Calculated properties

Within r2SCAN, orthorhombic aluminum oxide (Al2O3) in Pna21 is found to have an energy spacing of the two uppermost valence bands of 0.00 eV.
monoclinic ThLi2S3 in C2/m was studied in r2SCAN, where its energy spacing of the two uppermost valence bands equals 0.03 eV.
Within r2SCAN, tetragonal Cd2TlK2F7 in I4/mmm is found to have an energy spacing of the two uppermost valence bands of 0.00 eV.
Within r2SCAN, monoclinic CsF4 in P21/c is found to have an energy spacing of the two uppermost valence bands of 0.00 eV.
Within r2SCAN+rVV10, PdSnTe3 in C2/m is found to have an energy spacing of the two uppermost valence bands of 0.16 eV.
triclinic PtC10N2H8Br2Cl2 in P-1 was studied in r2SCAN+rVV10, where its energy spacing of the two uppermost valence bands equals 0.18 eV.
Within r2SCAN, tetragonal lithium thioantimonate (Li3SbS4) in I-42m is found to have an energy spacing of the two uppermost valence bands of 0.00 eV.
trigonal SnTmRbCl6 in P312 was studied in r2SCAN+rVV10, where its energy spacing of the two uppermost valence bands equals 1.45 eV.
tetragonal MgAg2SiS4 in I-4 was studied in r2SCAN, where its energy spacing of the two uppermost valence bands equals 0.54 eV.
Within r2SCAN, orthorhombic Nb2BaNa2O7 in Imm2 is found to have an energy spacing of the two uppermost valence bands of 0.33 eV.
Hg(AsF6)Br in P1 was studied in r2SCAN+rVV10, where its energy spacing of the two uppermost valence bands equals 0.41 eV.
NaLiTa2Se4 in P-3m1 was studied in r2SCAN, where its energy spacing of the two uppermost valence bands equals 0.61 eV.